DFT (PBEsol) run on Sr₃HfMn₂O₉ in P3̄m1, trigonal finished: ΔH_f = -2.77 eV per atom
DFT (PBEsol) run on Co₃GaGe₂ in P6/mmm, hexagonal finished: ΔH_f = -0.31 eV per atom
TPSS run on Pb2Cd3S3Se2 in R3m (remark: doubtful: it includes the strain energy of another functional's geometry) finished: ΔH_f = -0.49 eV per atom
DFT (LDA) run on C13H17F2N5O2Pt in P-1 (remark: doubtful: it includes the strain energy of another functional's geometry) finished: ΔH_f = -0.38 eV per atom
DFT (r2SCAN) run on Ti₂ZrRuN₄ in P6̄m2, hexagonal finished: ΔH_f = -0.99 eV per atom
MACE-MPA-0 (machine-learned potential) run on CoPd₅ in C2/m, monoclinic finished: ΔH_f = 0.02 eV per atom
r²SCAN+D3(BJ) run on HfZrVS₆ in R3, rhombohedral finished: ΔH_f = -1.55 eV per atom
DFT (r2SCAN) run on Cd₂HgSnTe₄ in P1, triclinic finished: ΔH_f = -0.33 eV per atom
AM05 run on Co₂NiIn₂ in R3m, rhombohedral (remark: doubtful: it includes the strain energy of another functional's geometry) finished: ΔH_f = 0.19 eV per atom
SevenNet-l3i5 (machine-learned potential) run on Ta3Mo2Rh in P4/mmm finished: ΔH_f = -0.33 eV per atom
PET-OMat-S+D3(BJ) (machine-learned potential) run on In₂SSeTe in Pm, monoclinic finished: ΔH_f = -0.46 eV per atom
PET-OMat-S (machine-learned potential) run on CsRb₂Au₃Sb₂ in R3̄m, rhombohedral finished: ΔH_f = -0.49 eV per atom
hybrid DFT (HSE06) run on LaAsS in Pnma (remark: doubtful: it includes the strain energy of another functional's geometry) finished: ΔH_f = -1.85 eV per atom
RPA@r²SCAN run on Mg₃VRh₄ in R3̄m, rhombohedral finished: ΔH_f = -0.51 eV per atom
WC run on InAg6Al in P4/mmm finished: ΔH_f = -0.07 eV per atom
RPA@r²SCAN run on bismuth selenobromide in P3m1, trigonal finished: ΔH_f = -0.63 eV per atom
hybrid DFT (HSE06) run on Ti₂Ag₃ in I4/mmm, tetragonal finished: ΔH_f = 0.10 eV per atom
SCAN+rVV10 run on UAgGa in P6₃/mmc, hexagonal finished: ΔH_f = -0.03 eV per atom
SevenNet-l3i5 (machine-learned potential) run on Ti₃Ga₅ in Pmmm, orthorhombic finished: ΔH_f = -0.45 eV per atom
r²SCAN-L run on BaAg2AlSe4 in I222 finished: ΔH_f = -0.97 eV per atom
BEEF-vdW run on MgHg₂SSe₂ in P3m1, trigonal finished: ΔH_f = -0.36 eV per atom
rev-vdW-DF2 run on SnTaMoS₆ in P3m1, trigonal finished: ΔH_f = -0.75 eV per atom
DFT (LDA) run on CaLaGaSi in Amm2, orthorhombic (remark: doubtful: it includes the strain energy of another functional's geometry) finished: ΔH_f = -0.62 eV per atom
DFT (PBEsol) run on Sc4Bi2PSe in P4/mmm finished: ΔH_f = -1.06 eV per atom
DFT (r2SCAN) run on LaNiSn in P6̄2m, hexagonal finished: ΔH_f = -0.65 eV per atom
MS2 run on In₂CS in I4̄2d, tetragonal finished: ΔH_f = 0.13 eV per atom
mBEEF run on CoMnS₃ in P2₁/m, monoclinic (remark: doubtful: it includes the strain energy of another functional's geometry) finished: ΔH_f = -0.53 eV per atom
hybrid DFT (HSE06) run on CuAu3Ag2In4Sn2 in Amm2 (remark: doubtful: it includes the strain energy of another functional's geometry) finished: ΔH_f = -0.09 eV per atom
MS1 run on SrMgHg₂In₂ in P3̄m1, trigonal finished: ΔH_f = -0.42 eV per atom
vdW-DF-cx run on La₂Pd₃CuSi₄ in P4̄m2, tetragonal (remark: doubtful: it includes the strain energy of another functional's geometry) finished: ΔH_f = -0.82 eV per atom
DFT (r2SCAN) run on Rb₂Au₂HfTe₄ in C2/m, monoclinic finished: ΔH_f = -0.79 eV per atom
GAM run on Ta8CP3 in P422 finished: ΔH_f = -0.55 eV per atom